Simulation summary

r²SCAN gives an O atom (bonded to 1 In and 2 Ga at 1.84 to 2.18 Å) in amorphous InGaZnO4 (cooled at 270 K/ps) (defect-free, quenched sample 4) (remark: such values missed their lab check; a learned potential made the glass) a ¹⁷O NMR quadrupolar coupling parameter C_Q of 5.94 MHz and a η (EFG) of 0.46.